Simulation summary

Calculations on Fe diffusion by exchange with a vacancy in CZr (space group Fm-3m, no. 225) (on Zr's site, paired with a vacancy of Zr) with optB86b-vdW on r²SCAN geometries (remark: the same calculation in r2SCAN missed its lab check; a lower path may be missing) yield a Q at fixed vacancy concentration of 2.38 eV. With RPBE on r²SCAN geometries, we obtain for Co diffusion by exchange with a vacancy in CHf (space group Fm-3m, no. 225) (on C's site, paired with a vacancy of C) (remark: the same calculation in r2SCAN missed its lab check; a lower path may be missing) a Q at fixed vacancy concentration of 2.01 eV. With PBEsol on r²SCAN geometries, we obtain for Os migration by the vacancy mechanism in TiSi2 (space group Fddd) (on Ti's site, paired with a vacancy of Ti, axes a < b < c) (remark: the same calculation in r2SCAN missed its lab check) a Q at fixed vacancy concentration of 4.25 eV. Calculations on Cu diffusion by exchange with a vacancy in AlOs (space group Pm-3m, no. 221) (on Os's site, paired with a vacancy of Os) with PBEsol on r²SCAN geometries (remark: the same calculation in r2SCAN missed its lab check; an upper bound) yield a Q at fixed vacancy concentration of 2.90 eV. Calculations on Ni diffusion by exchange with a vacancy in NV (space group P-6m2, no. 187) (on N's site, paired with a vacancy of N) with PBEsol on r²SCAN geometries (remark: the same calculation in r2SCAN missed its lab check; a lower path may be missing) yield a Q at fixed vacancy concentration of 2.25 eV. Calculations on Zr diffusion by exchange with a vacancy in NbSi2 (space group P6_222, no. 180) (on Nb's site, paired with a vacancy of Nb) with PBEsol on r²SCAN geometries (remark: the same calculation in r2SCAN missed its lab check; an upper bound) yield a Q at fixed vacancy concentration of 4.79 eV. With optB86b-vdW on r²SCAN geometries, we obtain for K migration by the vacancy mechanism in Nb2N (space group P-31m) (on Nb's site, paired with a vacancy of Nb) (remark: the same calculation in r2SCAN missed its lab check) a Q at fixed vacancy concentration of 2.91 eV. Calculations on Na migration by the vacancy mechanism in MoN (space group Pnma) (on Mo's site, paired with a vacancy of Mo, axes b < c < a) with PBEsol on r²SCAN geometries (remark: the same calculation in r2SCAN missed its lab check; the perfect host can distort, which makes this less sure; a structure wasn't relaxed in its final electronic state) yield a Q at fixed vacancy concentration of 2.85 eV. With optB86b-vdW on r²SCAN geometries, we obtain for Ru diffusion by exchange with a vacancy in AlRh (space group Pm-3m, no. 221) (starting from Ru on Al's site and a vacancy of Al, whose lowest pair has Ru moved to Rh's site) (remark: the same calculation in r2SCAN missed its lab check; an upper bound) a Q at fixed vacancy concentration of 1.92 eV. Calculations on Mn diffusion by exchange with a vacancy in B2Ti (space group P6/mmm, no. 191) (on Ti's site, paired with a vacancy of Ti) with PBEsol on r²SCAN geometries (remark: the same calculation in r2SCAN missed its lab check; may not be converged with the cell's size) yield a Q at fixed vacancy concentration of 5.34 eV. Calculations on Zr diffusion by exchange with a vacancy in AlCTa2 (space group P6_3/mmc, no. 194) (starting from Zr on Al's site and a vacancy of Al, whose lowest pair has Zr moved to Ta's site) with r2SCAN meta-GGA (remark: this method missed its lab check) yield a Q at fixed vacancy concentration of 1.18 eV. Calculations on Hf migration by the vacancy mechanism in RuSi (space group Pm-3m) (on Ru's site, paired with a vacancy of Ru) with optB86b-vdW on r²SCAN geometries (remark: the same calculation in r2SCAN missed its lab check; may not be converged with the cell's size; an upper bound) yield a Q at fixed vacancy concentration of 3.02 eV. Calculations on Ir diffusion by exchange with a vacancy in B2Zr (space group P6/mmm, no. 191) (on Zr's site, paired with a vacancy of Zr) with r2SCAN meta-GGA (remark: this method missed its lab check; may not be converged with the cell's size) yield a Q at fixed vacancy concentration of 4.08 eV. With PBEsol on r²SCAN geometries, we obtain for Cr migration by the vacancy mechanism in Mo3Si (space group Pm-3n) (on Mo's site, paired with a vacancy of Mo) (remark: the same calculation in r2SCAN missed its lab check) a Q at fixed vacancy concentration of 2.69 eV. Calculations on Bi migration by the vacancy mechanism in Ni2Al3 (space group P-3m1) (starting from Bi on Ni's site and a vacancy of Ni, whose lowest pair has Bi moved to Al's site) with RPBE on r²SCAN geometries (remark: the same calculation in r2SCAN missed its lab check; an upper bound) yield a Q at fixed vacancy concentration of 0.95 eV.